monoclinic LuO$_8$Ta$_2$Y (P2), -2.4% equibiaxial strain in (010)
functional: HSE06@PBE
calculated minimum direct band gap: 6.368 eV

trigonal ordered Si$_{0.5}$Ge$_{0.5}$ (P3m1), sheared by +1.5% between the [1$\bar{1}$00] and [0001] axes
functional: GFN1-xTB (tight binding)
remark: doubtful
conduction-band effective mass: 0.32 mₑ